Si, Hf_Si
functional: r²SCAN
shortest Hf–Si bond length, q = +2: 2.58 Å
Hf displacement from the ideal lattice site, charge state +2: 0.88 Å
shortest Hf–Si bond length, q = +1: 2.55 Å
Hf displacement from the ideal lattice site, charge state +1: 0.84 Å
shortest Hf–Si bond length, q = 0: 2.51 Å
Hf displacement from the ideal lattice site, charge state 0: 0.88 Å

4H-SiC, Hf_C, at the 2b Wyckoff position with 4 Si nearest neighbours, average distance 1.88 Å
functional: HSE
shortest Hf–Si bond length, q = 0: 2.32 Å
Hf displacement from the ideal lattice site, charge state 0: 1.07 Å
shortest Hf–C bond length, q = -1: 2.32 Å
Hf displacement from the ideal lattice site, charge state -1: 1.33 Å

ordered Ge0.25Si0.75 [P-4m2, no. 115], Hf_Ge, atomically ordered alloy
functional: DD-RSH-CAM
shortest Hf–Si bond length, q = 0: 2.59 Å
Hf displacement from the ideal lattice site, charge state 0: 0.09 Å